Calculated properties

## gas-phase dissociative ionization e⁻ + ZrF4(SMe2) → ZrF4 + Me2S⁺ + 2 e⁻
r2SCAN-D4//ωB97X-D3(BJ) results
remark: not checked against measurements
thermochemical threshold energy at 0 K: 9.11 eV

## Mo2S2Sb (P21/m), r2SCAN cell and atomic positions, with c > a > b
r2SCAN + Boltzmann transport with a constant mean free path results
remark: this method missed its lab check; so anisotropic that a polycrystal's value can lie far from the mean
apparent carrier density from the size of the mean Hall coefficient at 295 K: 1.48 ×10²² cm⁻³
Hall mobility at 295 K per nm of mean free path: 1.51 cm²/(V s)

## carbon-depositing step COH* → OH* + C* on mixed cobalt/silicon-terminated CoSi(100)
harmonic transition-state theory on RPBE//rev-vdW-DF2 results
log10 of the forward rate constant in s⁻¹ (200 °C): 0.0
log10 of the forward rate constant in s⁻¹ (300 °C): 2.2
log10 of the forward rate constant in s⁻¹ (400 °C): 3.8

## AgCa (Cmcm), r²SCAN geometry, a < c < b setting
HSE06 + Boltzmann transport with a constant mean free path results
remark: not checked against measurements
transverse orbital magnetoresistance Δρ/ρ (averaged over three axes, with field times mean free path at 100 T nm): 1.8 %
transverse orbital magnetoresistance Δρ/ρ (averaged over three axes, with field times mean free path at 1000 T nm): 40 %
longitudinal orbital magnetoresistance Δρ/ρ (averaged over three axes, with field times mean free path at 100 T nm): 0.65 %
longitudinal orbital magnetoresistance Δρ/ρ (averaged over three axes, with field times mean free path at 1000 T nm): 12 %

## Ti3Rh2In3 (P-62m), r2SCAN structure
LAK + Boltzmann transport with a constant relaxation time results
remark: the same calculation in r2SCAN missed its lab check on Hall coefficients for a constant mean free path; a component's sign depends on the scattering that is assumed; so anisotropic that a polycrystal's value can lie far from the mean
ordinary weak-field Hall coefficient at 295 K (negative if electron-like) (field along a): 5.28 ×10⁻¹⁰ m³/C
ordinary weak-field Hall coefficient at 295 K (negative if electron-like) (field along c): -9.44 ×10⁻¹⁰ m³/C
ordinary weak-field Hall coefficient at 295 K (negative if electron-like) (averaged over directions): 0.376 ×10⁻¹⁰ m³/C

## gas-phase ligand exchange RhCp(CO)2 + AlH3 → RhH(CO)2 + AlH2Cp
ωB97X-D3(BJ) results
Rh-C distance (reacting bond in the first reactant): 2.23 Å
Rh-C Mayer bond order (reacting bond in the first reactant): 1.68
Hirshfeld charge on the Rh in the first reactant: 0.21 e
Al-H distance (reacting bond in the second reactant): 1.59 Å
Al-H Mayer bond order (reacting bond in the second reactant): 0.95
Hirshfeld charge on the Al in the second reactant: 0.49 e

## amorphous In-Ga-Zn oxide (In:Ga:Zn = 1:3:6), O atom (of a hydroxyl; neighbours Zn at 1.97 Å (which has 4 O), In at 2.15 Å (5 O); H at 0.970 Å; 0.97 Å from the defect) at interstitial H (charge +1; as a hydroxyl; nearest metals Zn at 2.5 Å, In at 2.5 Å, Zn at 2.8 Å, In at 2.8 Å and Zn at 2.8 Å), 1 eV broadening, energy scale calibrated to ZnO's measured peak
r2SCAN with a full core hole results
remark: such values missed their lab check; a learned potential made the glass
onset of the O K-edge absorption (where the cross-section reaches 0.25 Mb): 533.11 eV
centroid of the O K-edge absorption (over 528 to 548 eV): 539.10 eV
peak energy of the O K-edge absorption (1st of 2 peaks): 534.6 eV
peak energy of the O K-edge absorption (2nd of 2 peaks): 538.0 eV

## gas-phase dissociative ionization e⁻ + GaMe2(NHtBu) → GaMe2 + NHtBu⁺ (rearranged) + 2 e⁻
PBE0-D3(BJ)//ωB97X-D3(BJ) results
remark: not checked against measurements
thermochemical threshold energy at 0 K: 8.49 eV

## second intermediate in the aqueous cleavage of the Si-N bond of SiF3-NHSiH3 (a cluster model of silicon nitride) by F⁻ with NH4⁺, 3 further explicit waters, etchant at 1 mol/L, its parts already together, associative path; at this point: adduct
B3LYP-D4/C-PCM results
Si-N distance (bond to the leaving group): 1.819 Å
Si-O distance (new bond): 1.968 Å
angle between the new bond and the bond to the leaving group: 89 degrees

## InGaZnO4 (amorphous, low density, 5.53 g/cm³), Zn atom (neighbours O at 1.89, 1.95, 2.07 and 2.30 Å; H at 1.79 Å; nearest metal Ga at 2.79 Å; 1.79 Å from the defect) at interstitial H (charge 0; as H on metal; nearest metals Zn at 1.8 Å, In at 2.4 Å, Zn at 2.5 Å, In at 2.9 Å and Ga at 3.2 Å)
r2SCAN meta-GGA results
remark: a learned potential made the glass; this form is never the stable one in HSE06
net s spin on the atom (in its PAW sphere): -0.015 electrons
net p spin on the atom (in its PAW sphere): 0.009 electrons
net d spin on the atom (in its PAW sphere): 0.063 electrons

## H-terminated Si(111), reaction SiH3(g) + H* → SiH4(g) (abstraction by a radical) at a surface Si atom, in-plane supercell area of 1.15 nm²
r2SCAN+rVV10 results
remark: not checked against measurements
adsorption energy before reaction (negative if bound): -0.14 eV
reaction energy (from the separated reactants to the separated products): -0.50 eV
reaction energy (from the separated reactants to the adsorbed products, before desorption): -0.65 eV
desorption energy of the gaseous product: 0.14 eV

## Al7BN8 (Cm), Be-for-B substitution (Be_B), atomically ordered alloy
HSE06 hybrid DFT results
remark: not checked against measurements
emission width at 300 K (electron capture at charge 0): 0.71 eV

## hydroxylated m-HfO2(-111) surface (OH coverage: 2.3 nm⁻² terminal, 2.3 nm⁻² bridging), band of the bend of OH bonded to two Hf (the 2nd highest in wavenumber of 4 such; one mode per cell) at the reacting site after the step O-H* + SiMe3(NMe2) → O-SiMe3* + HNMe2, in-plane cell area of 1.3 nm²
DFT (PBEsol) results
remark: not checked against measurements; the product may have lower forms
infrared intensity (per cell, field normal to the surface): 20 km/mol

## Al3N4Y (Cm), Zr-for-Y substitution (Zr_Y), atomically ordered alloy
r2SCAN meta-GGA results
remark: this charge state isn't settled
distance from the Zr atom to its nearest neighbour, N (charge 0): 2.06 Å
displacement of the Zr atom from the lattice site (charge 0): 0.16 Å

## interstitially dissolved O in the subsurface region of NiAl(110) terminated by Al and Ni, O areal density 1.4 nm⁻², energetically preferred site between 2.15 and 4.3 Å deep
rev-vdW-DF2 results
height of O above the clean surface's top atoms: -2.38 Å
distance from O to the nearest Al: 1.86 Å
distance from O to the nearest Ni: 1.93 Å
Bader charge of O: -1.59 e

## bare Ru(0001), reaction MoCl5 → MoCl4* + Cl*, 1.01 nm² cell, gas at 10 Pa
transition-state theory on r2SCAN+rVV10 results
remark: this method missed its lab check on sticking probabilities
log10 of the net rate per site in s⁻¹, ignoring competing reactions (150 °C): 4.2
log10 of the net rate per site in s⁻¹, ignoring competing reactions (250 °C): 4.1
log10 of the net rate per site in s⁻¹, ignoring competing reactions (350 °C): 4.1
log10 of the net rate per site in s⁻¹, ignoring competing reactions (450 °C): 4.1

## AB-type thermal ALD process for Al3Ta on Al-terminated Al3Ta(110) (A = Ta(N(CH3)2)5, B = Al(C2H5)3), doses: 10 Pa for 2 s then 100 Pa for 10 s, with 5 s purges
a mean-field microkinetic model on rev-vdW-DF2 (worse than guessing on published processes) results
remark: this model missed its lab check; the model has no sink for the precursor's carbon, so any that stays limits growth; no growth of Al3Ta, with solid TaC favoured; that may be false, as this functional puts deposition too far uphill
net Al growth per cycle (100 °C): 0.00 atoms/nm²
net Ta growth per cycle (100 °C): 0.00 atoms/nm²

## SiF2I2* → SiFI2* + F* on the Si-terminated NbSi2(10-12) surface
harmonic transition-state theory on optB88-vdW//rev-vdW-DF2 results
remark: the same calculation in rev-vdW-DF2 missed its lab check on barriers; a lower path, on which other bonds change too, may exist; DFT didn't follow the whole path
log10 of the forward rate constant in s⁻¹ (200 °C): 5.4
log10 of the forward rate constant in s⁻¹ (300 °C): 6.6
log10 of the forward rate constant in s⁻¹ (400 °C): 7.4
log10 of the backward rate constant in s⁻¹ (300 °C, per site at unit coverages): -0.1
log10 of the reaction probability per collision from the gas (300 °C): -5.5

## reaction of adsorbed AlI with adsorbed H to form adsorbed Al and adsorbed HI on Cu(111)
harmonic transition-state theory on rev-vdW-DF2 results
remark: this method missed its lab check on barriers; no saddle, and the path may rise further
log10 of the forward rate constant in s⁻¹ (200 °C, per site at unit coverages): -4.6
log10 of the forward rate constant in s⁻¹ (300 °C, per site at unit coverages): -1.1
log10 of the forward rate constant in s⁻¹ (400 °C, per site at unit coverages): 1.3

## N_O in amorphous In-Ga oxide (In:Ga = 1:2), O site with initial bond lengths O–Ga 1.93, 1.95, 1.97 Å and O–In 2.15 Å, Fermi level at the CBM, chemical potentials from ½N2 and ½O2
r2SCAN meta-GGA results
remark: a learned potential made the glass; not checked against measurements, and a related check on crystals missed; one site in one model; may include the glass's own relaxation
formation energy (charge -1): 4.15 eV

## α-quartz O2Si (P3221), P–P defect pair (P_Si–P_Si), charge +1, spin 1/2, about C1 symmetry, nucleus: O with 1 P at 1.60 Å and 1 Si at 1.64 Å, 1.6 Å from the atom with the most spin
HSE06 hybrid DFT results
remark: this charge is never the stable one
net p spin on the atom (in its PAW sphere): 0.116 electrons

## W_Ru in RuAl(110) (Al/Ru-terminated, site depth 4.2 Å)
r2SCAN+rVV10 on rescaled rev-vdW-DF2 geometries results
remark: the same calculation in rev-vdW-DF2 missed its lab check on pure metals; the slab may have a lower magnetic state
substitution energy (W taken from solid W, Ru returned to solid Ru): 1.32 eV

## amorphous Ga-Zn oxide (Ga:Zn = 5:1), Zn atom (bonded to 4 O; 3.48 Å from the defect) at an O vacancy holding one H (charge -1; as H on metal; the missing O was bonded to 3 Ga; nearest metals Ga at 1.5 Å, Ga at 1.7 Å, Ga at 2.1 Å, Ga at 3.2 Å and Ga at 3.4 Å)
LAK on r2SCAN geometries results
remark: such values missed their lab check; a learned potential made the glass; metals trap two of the electrons, and in HSE06 such forms are almost never as stable as charge +1
quadrupole coupling C_Q of ⁶⁷Zn: 18.6 MHz

## the reaction BBB* → B2* + B* on Rh(211)
rev-vdW-DF2 results
remark: the saddle has no imaginary mode on a rigid slab
B-B distance in the transition state (breaking bond): 2.39 Å
net Bader charge on the adsorbate in the transition state: 0.51 e
zero-point correction to the forward barrier: -0.04 eV